Computed values

1. bare Al(111), surface Al atom (bonded to 9 Al, and to C of the adsorbate; level with the adsorbate-free surface's top heavy atom) beside the adsorbed product of the step Ru(dmbd)(CO)3 → Ru(dmbd)(CO)2* + CO* (dmbd = 2,3-dimethylbutadiene), coverage 0.91 per nm²: r²SCAN+rVV10 (remark: the product may have lower forms) shortest bond length Al-Al 2.82 Å, longest bond length Al-Al 2.88 Å, bond length Al-C (to the adsorbate) 2.00 Å